Calculated properties

When CaVO2(PO4) (P21/c) is calculated with r²SCAN, the elastic constant (C44) is 58.4 GPa, the elastic constant (C55) is 25.0 GPa, the elastic constant (C66) is 46.9 GPa, the elastic constant (C15) is 7.2 GPa, the elastic constant (C25) is -13.1 GPa and the elastic constant (C35) is 5.1 GPa.